DFT results

ordered HfI1.5Br1.5 (Pm, monoclinic) | DFT-LDA (remark: doubtful: it includes the strain energy of another functional's geometry) | E_f -1.46 eV atom⁻¹
SrCaVO4 (I4mm) | DFT-LDA (remark: doubtful: it includes the strain energy of another functional's geometry) | E_f -3.30 eV atom⁻¹
Al3NiPt (P3m1, trigonal) | DFT (r2SCAN) | E_f -0.86 eV atom⁻¹
Au2HfO4Pb (P-3m1, trigonal) | MACE-MPA-0 (machine-learned potential) | E_f -1.43 eV atom⁻¹
CdFe6O8 (I4/m, tetragonal) | PBE+U | E_f -1.34 eV atom⁻¹
ordered Ba0.5Sr0.5Hf0.5Ti0.5O3 (F-43m, cubic) | DFT (PBEsol) | E_f -3.34 eV atom⁻¹
GaHfZr (Ima2, orthorhombic) | DFT (PBE) (remark: doubtful: it includes the strain energy of another functional's geometry) | E_f -0.40 eV atom⁻¹
Al9NbTa2 (Fmmm, orthorhombic) | WC (remark: doubtful: it includes the strain energy of another functional's geometry) | E_f -0.36 eV atom⁻¹